Simulation summary

Within LDA, t-Hf0.5Zr0.5O2:Ag (P42/nmc) with 6.25% Ag on the cation sublattice and 4.69% charge-compensating V_O on the O sublattice (σ = 0, single SQS configuration, Hf15Zr15Ag2O61) (remark: not checked against measurements; the tetragonal cell is distorted, and is tetragonal only on average) is found to have a shortest pseudocubic lattice parameter of 5.051 Å, an intermediate pseudo-cubic cell parameter of 5.051 Å and a longest pseudocubic lattice parameter of 5.095 Å.
Within PBEsol, Sc-substituted Pbca ZrO2 (antipolar orthorhombic), Sc/(all cations) = 12.5%, compensating O vacancy site fraction = 3.12% (film constrained in plane to the (001) net of the polar phase, biaxially strained by +2%, own lowest-energy orientation, alloy modeled by one Zr28Sc4O62 SQS) (remark: not checked against measurements) is found to have a shortest pseudocubic lattice parameter of 4.964 Å, an intermediate pseudo-cubic cell parameter of 5.154 Å and a longest pseudocubic lattice parameter of 5.323 Å.
Within r2SCAN, t-HfO2:Tb (P42/nmc) with 6.25% Tb on the cation sublattice and 1.56% charge-compensating V_O on the O sublattice (σ = 0, single SQS configuration, Hf30Tb2O63) (remark: not checked against measurements; the tetragonal cell has distorted in this method) is found to have a shortest pseudocubic lattice parameter of 5.097 Å, an intermediate pseudo-cubic cell parameter of 5.103 Å and a longest pseudocubic lattice parameter of 5.212 Å.
Lu-substituted Pbca Hf0.5Zr0.5O2 (antipolar orthorhombic), Lu/(all cations) = 6.25%, compensating O vacancy site fraction = 1.56% (film constrained in plane to the (111) net of the polar phase, biaxially strained by +2%, own lowest-energy orientation, alloy modeled by one Hf15Zr15Lu2O63 SQS) was studied in r2SCAN (remark: not checked against measurements), where its shortest pseudocubic lattice parameter equals 5.087 Å, its intermediate pseudo-cubic cell parameter equals 5.145 Å and its longest pseudocubic lattice parameter equals 5.295 Å.
Within r2SCAN+rVV10, tetragonal ZrO2 (P42/nmc) doped with carbon on 3.12% of the anion sites, charge-balanced by oxygen vacancies on 3.12% of the O sites (supercell of Zr32C2O60, σ_ij = 0 for all components) (remark: not checked against measurements) is found to have a shortest pseudocubic lattice parameter of 5.095 Å, an intermediate pseudo-cubic cell parameter of 5.102 Å and a longest pseudocubic lattice parameter of 5.157 Å.
Within r2SCAN, 12.5 cat.% La-doped tetragonal (P42/nmc) HfO2 with charge-compensating vacancies on 3.12% of the oxygen sites and the dopants filling consecutive cation planes perpendicular to the c axis of the polar phase (supercell of Hf28La4O62, σ_ij = 0 for all components) (remark: not checked against measurements; the tetragonal cell is distorted, and is tetragonal only on average) is found to have a shortest pseudocubic lattice parameter of 5.133 Å, an intermediate pseudo-cubic cell parameter of 5.182 Å and a longest pseudocubic lattice parameter of 5.205 Å.
beryllium-doped HfO2 in the polar Pca2_1 phase, Be on 3.12% of cation sites with compensating V_O on 1.56% of O sites (film constrained in plane to the (111) net of the polar phase, biaxially strained by +2%, own lowest-energy orientation, alloy modeled by one Hf31BeO63 SQS) was studied in LDA (remark: not checked against measurements), where its shortest pseudocubic lattice parameter equals 5.014 Å, its intermediate pseudo-cubic cell parameter equals 5.034 Å and its longest pseudocubic lattice parameter equals 5.226 Å.
the non-polar Pbcn phase of Hf0.5Zr0.5O2 (film constrained in plane to the (011) net of the polar phase, biaxially strained by +2%, own lowest-energy orientation, alloy modeled by one Hf16Zr16O64 SQS) was studied in PBEsol (remark: not checked against measurements), where its shortest pseudocubic lattice parameter equals 4.859 Å, its intermediate pseudo-cubic cell parameter equals 5.347 Å and its longest pseudocubic lattice parameter equals 5.610 Å.